C3 Mo2 Nb1 Ta1 [#160] by PET-MAD-S 1.6 (machine-learned potential) -> bulk modulus 253 GPa
Cu2 Pd1 Zn4 [#139] by PBEsol -> bulk modulus 123 GPa